DFT results

With DFT-r2SCAN, we obtain for Co substituting for Hf in HfZrO4 (HZO) (P-1) (alloy with an ordered atomic arrangement) a net atomic charge of Co from Bader analysis, defect charge state +1 of 1.75 e, a net atomic charge of Co from Bader analysis, defect charge state -1 of 1.69 e, a net atomic charge of Co from Bader analysis, defect charge state -2 of 1.40 e and a net atomic charge of Co from Bader analysis, defect charge state -3 of 0.97 e.

With r2SCAN+rVV10, we obtain for the added Co atom (originally bonded to 3 Co) carrying 2 HCOO on Co(0001) with an adatom (1.31 nm² cell) (remark: a state may be metastable) an atomic charge of Co from Bader analysis of 0.63 e, a total Bader charge on the ligands of -1.42 e, an outward shift of the Co atom of 0.13 Å, a shortest Co-surface bond distance, d_min of 2.26 Å and a N_b(Co–surface), remaining of 4.

With r2SCAN+rVV10, we obtain for a top Co atom (originally bonded to 5 O) carrying 2 Cl and 2 PMe3 (the surface has 2 H on its O atoms) on pristine CoO(100) surface (lateral cell area of 1.42 nm²) an atomic charge of Co from Bader analysis of 0.91 e, a total Bader charge on the ligands of -1.08 e, an outward shift of the Co atom of 2.17 Å, a shortest Co-surface bond distance, d_min of 1.91 Å and a N_b(Co–surface), remaining of 1.